Computed values

r2SCAN+rVV10 predicts that KZn(CO3)F in P-6c2, #188 has a modulus of rigidity (G) of 23 GPa and a modulus of elasticity of 61 GPa.